DFT results

* the gas-phase dissociative electron attachment e⁻ + GaI2 → GaI + I⁻: B2GP-PLYP-D3(BJ)//ωB97X-D3(BJ) (remark: not checked against measurements) thermochemical onset at 0 K -1.81 eV
* oxygen interstitial (O_i) in a-In-Ga-Zn-O with In:Ga:Zn = 1:4:1, site geometry at q = 0: peroxide, O(1)–Ga 1.96 Å, O(1)–In 2.28 Å, O(2)–Ga 1.97, 2.11 Å: HISS (remark: a learned potential made the glass; not checked against measurements, and a related check on crystals missed; one site in one model) (-2/0) CTL below the CBM 1.46 eV, (-2/0) CTL above the VBM 2.35 eV
* surface step HI* + O* → OH* + I* over Co/Si-terminated CoSi(100): optB88-vdW//rev-vdW-DF2 (remark: the same calculation in rev-vdW-DF2 missed its lab check) E_a relative to separately adsorbed reactants 0.25 eV
* GaInO₄Zn (P2/m), Ag substitutional on Ga (AgGa), cation-ordered structure, total magnetic moment 1 μB for q = -1 and 0 μB for q = -2: HISS (remark: such values missed their lab check) emission FWHM at 0 K for hole capture in charge state -2 0.50 eV